CF-type monocalcium aluminate, under biaxial strain of -1.5% in the (001) plane by DFT-r2SCAN -> longest distance from O to its first shell of neighbours 1.978 Å, strain normal to the (001) plane 0.968 %